Tl2(PF6)Cl (space group R-3m) / r2SCAN / mean Bader basin volume (Tl) 32.4 Å³ / mean Bader basin volume (P) 2.1 Å³ / mean Bader basin volume (Cl) 34.8 Å³ / mean Bader basin volume (F) 13.6 Å³
Ga-Al compound GaAl8 (space group I4/mmm) / r2SCAN / mean Bader basin volume (Ga) 19.9 Å³ / mean Bader basin volume (Al) 15.5 Å³
Nb-Pd-Au compound NbPd6Au2 (space group P42/mnm) / r2SCAN / mean Bader basin volume (Nb) 12.4 Å³ / mean Bader basin volume (Pd) 15.6 Å³ / mean Bader basin volume (Au) 17.4 Å³
VMnCAs (space group P-3m1) / r2SCAN / mean Bader basin volume (V) 8.7 Å³ / mean Bader basin volume (Mn) 9.1 Å³ / mean Bader basin volume (C) 11.1 Å³ / mean Bader basin volume (As) 18.4 Å³
Y4AsP3 (space group Cmmm) / r2SCAN / mean Bader basin volume (Y) 15.2 Å³ / mean Bader basin volume (As) 32.6 Å³ / mean Bader basin volume (P) 31.3 Å³
potassium silver ruthenium bromide K2AgRuBr6 (space group R-3m) / r2SCAN+rVV10 / mean Bader basin volume (K) 24.1 Å³ / mean Bader basin volume (Ag) 18.1 Å³ / mean Bader basin volume (Ru) 14.7 Å³ / mean Bader basin volume (Br) 35.4 Å³
mercury niobium fluoride Hg3NbF6 (space group P-31m) / r2SCAN+rVV10 / mean Bader basin volume (Hg) 22.7 Å³ / mean Bader basin volume (Nb) 8.5 Å³ / mean Bader basin volume (F) 14.5 Å³
Sr2LaAg6 (space group P6/mmm) / r2SCAN / mean Bader basin volume (Sr) 20.2 Å³ / mean Bader basin volume (La) 24.7 Å³ / mean Bader basin volume (Ag) 28.1 Å³
CaY3Bi4 (space group P2/c) / r2SCAN+rVV10 / mean Bader basin volume (Ca) 15.0 Å³ / mean Bader basin volume (Y) 17.6 Å³ / mean Bader basin volume (Bi) 46.5 Å³
protactinium sulfide PaS3 (space group P21/m) / r2SCAN+rVV10 / mean Bader basin volume (Pa) 18.3 Å³ / mean Bader basin volume (S) 24.8 Å³
Cs3KSe4 (space group Immm) / r2SCAN+rVV10 / mean Bader basin volume (Cs) 40.9 Å³ / mean Bader basin volume (K) 22.8 Å³ / mean Bader basin volume (Se) 42.2 Å³
CsHgPo (space group Immm) / r2SCAN+rVV10 / mean Bader basin volume (Cs) 39.1 Å³ / mean Bader basin volume (Hg) 34.0 Å³ / mean Bader basin volume (Po) 52.6 Å³
K2CaMgP2 (space group Ibam) / r2SCAN+rVV10 / mean Bader basin volume (K) 24.1 Å³ / mean Bader basin volume (Ca) 14.9 Å³ / mean Bader basin volume (Mg) 7.0 Å³ / mean Bader basin volume (P) 47.9 Å³
Ho2MgGe2 (space group P4/mbm) / r2SCAN / mean Bader basin volume (Ho) 18.4 Å³ / mean Bader basin volume (Mg) 11.9 Å³ / mean Bader basin volume (Ge) 30.3 Å³
lithium thallium titanium sulfide Li3TlTiS4 (space group P-43m) / r2SCAN+rVV10 / mean Bader basin volume (Li) 3.9 Å³ / mean Bader basin volume (Tl) 36.7 Å³ / mean Bader basin volume (Ti) 10.0 Å³ / mean Bader basin volume (S) 41.3 Å³
TiPd6Sb (space group P4/mmm) / r2SCAN / mean Bader basin volume (Ti) 9.7 Å³ / mean Bader basin volume (Pd) 16.2 Å³ / mean Bader basin volume (Sb) 17.3 Å³
sodium cadmium rhodium fluoride Na2CdRhF8 (space group Cmmm) / r2SCAN / mean Bader basin volume (Na) 8.1 Å³ / mean Bader basin volume (Cd) 16.1 Å³ / mean Bader basin volume (Rh) 10.5 Å³ / mean Bader basin volume (F) 15.9 Å³
lanthanum yttrium cobalt boride LaYCo4B4 (space group P4/mmm) / r2SCAN / mean Bader basin volume (La) 20.4 Å³ / mean Bader basin volume (Y) 13.9 Å³ / mean Bader basin volume (Co) 11.4 Å³ / mean Bader basin volume (B) 11.2 Å³
Nb-Cu-Zn compound Nb2Cu3Zn (space group P63/mmc) / r2SCAN / mean Bader basin volume (Nb) 15.8 Å³ / mean Bader basin volume (Cu) 13.0 Å³ / mean Bader basin volume (Zn) 12.9 Å³
Y2Mo3Ge4 (space group P21/c) / r2SCAN / mean Bader basin volume (Y) 14.7 Å³ / mean Bader basin volume (Mo) 17.4 Å³ / mean Bader basin volume (Ge) 19.5 Å³
erbium copper phosphide ErCuP2 (space group Pnma) / r2SCAN / mean Bader basin volume (Er) 14.5 Å³ / mean Bader basin volume (Cu) 11.6 Å³ / mean Bader basin volume (P) 20.1 Å³
Ir-Pt-Zn-Ga compound IrPtZnGa (space group Pmmm) / r2SCAN / mean Bader basin volume (Ir) 18.1 Å³ / mean Bader basin volume (Pt) 18.0 Å³ / mean Bader basin volume (Zn) 9.7 Å³ / mean Bader basin volume (Ga) 10.3 Å³
C6H17AsN2O5 (space group P-1) / r2SCAN+rVV10 / mean Bader basin volume (C) 7.9 Å³ / mean Bader basin volume (H) 4.7 Å³ / mean Bader basin volume (As) 8.2 Å³ / mean Bader basin volume (O) 18.0 Å³ / mean Bader basin volume (N) 9.4 Å³
Hf3BSe3 (space group P21/m) / r2SCAN / mean Bader basin volume (Hf) 13.3 Å³ / mean Bader basin volume (B) 17.5 Å³ / mean Bader basin volume (Se) 27.8 Å³